Calculated properties

When Ir incorporated on the Ga sublattice in ordered Ga0.125Al0.875N (Cm) (alloy with ordered site occupancies) is calculated with DD-RSH-CAM, the full width at half maximum of the emission band at 300 K for electron capture at charge +1 is 0.63 eV.